DFT results

| formula | symmetry | functional | ΔE_f [eV/atom] | experimental value |
|---|---|---|---|---|
| La2Fe17C2 | C2/m | r2SCAN | 0.04 | - |
| Ba6Pd2O | P21/c | r2SCAN | -0.85 | - |
| Y2S | P-3m1 | r2SCAN+rVV10 | -1.51 | - |
| Sr2YPd3Sb4 | P-4m2 | r2SCAN+rVV10 | -0.92 | - |
| Mg2AtBr3 | P-3m1 | r2SCAN+rVV10 | -1.50 | - |
| Hf2ZrPd3 | Cmmm | r2SCAN | -0.60 | - |
| Hf4PtAg | P4/mmm | r2SCAN | -0.45 | - |
| Sc6As2P3Se | C2/m | r2SCAN | -1.73 | - |
| TiPtZn2 | F-43m | r2SCAN | -0.60 | - |
| Cs2UF8 | Imm2 | r2SCAN | -3.42 | - |
| SbF3 | R-3 | r2SCAN+rVV10 | -2.43 | SbF3 (Ama2): formation enthalpy -210.6 kcal/mol |
| CaMn4S8 | R-3m | r2SCAN | -0.99 | - |
| Zr2TiGa | P4/mmm | r2SCAN | -0.34 | - |
| Zr4GaC2As | P-6m2 | r2SCAN | -0.97 | - |
| K4Cu3MgF12 | Cmmm | r2SCAN | -2.67 | - |
| CeNiSn2 | Cmcm | r2SCAN | -0.63 | - |